Calculated properties

r2SCAN gives P substituting for N (site 1 of 2) in Zr7C3N4 (space group C2/m) (1 in 12) a lattice constant a of 5.730 Å, a lattice constant b of 3.309 Å, a lattice constant c of 19.00 Å, a mean distance from the doped site to its 6 nearest neighbours of 2.496 Å and a change in volume per atom of 2.351 %.